Computed values

FeMn3KO8 in Cm | HSE06 | maximum absolute site-projected moment within Fe spheres 3.97 μB | maximum absolute site-projected moment within Mn spheres 2.62 μB | maximum absolute site-projected moment within O spheres 0.23 μB
Zn4Zr3 in I4/mmm | r2SCAN | volume-specific absorption cross-section σ_abs/V of a small sphere in H₂O (400–700 nm) 14 μm²/μm³ | volume-specific absorption cross-section σ_abs/V of a small sphere in H₂O (700–1350 nm) 5.2 μm²/μm³
MnAs4 in C2/m | r2SCAN | largest sphere-integrated spin magnetic moment 3.81 μB
Pt2PdNi6 in P4_2/mnm | HSE06 | computed bandgap 0.00 eV
Tl2AgIn3F12 in R-3m | r2SCAN | atomic volume 17.3 Å^3/atom
SrMn7N10 in Pc | r2SCAN | atomic volume 13.5 Å^3/atom
PuPaZn2O8 in Cmmm | r2SCAN | effective DOS N_v (T = 300 K) 2.1e+20 cm^-3 | separation of the two highest valence bands in the VBM spin channel 0.19 eV | energy spacing ΔE between the α- and β-spin valence-band tops 0.02 eV
NiSeO2 in Pm | r2SCAN+U | single-crystal elastic constant C46 6.5 GPa
Ba8Pd2Pt3 in C2/m | r2SCAN | V_zz(Pd) 1.86 ×10²¹ V/m² | Pd quadrupolar asymmetry parameter η_Q 0.77 | size of the Pd NMR quadrupolar coupling C_Q 29.8 MHz | highest ν_NQR(Pd) 8.18 MHz
Ag6AlF12 in R-3 | r2SCAN | per-atom electron population of the occupied Ag(4d) states 9.6 | occupied Ag 4d band centre relative to E_F -2.07 eV | per-atom electron population of the occupied Al(3p) states 0.5 | occupied Al 3p band centre relative to E_F -5.25 eV | per-atom electron population of the occupied F(2p) states 5.7 | occupied F 2p band centre relative to E_F -4.27 eV
Ga2IrMgBa in P4/mmm | r2SCAN | ρλ product along the least favorable axis 31.0 ×10⁻¹⁶ Ω m² | transport spin polarization 15 %
Pd14Te in P-1 | r2SCAN | net magnetic moment μ 0.22 μB per atom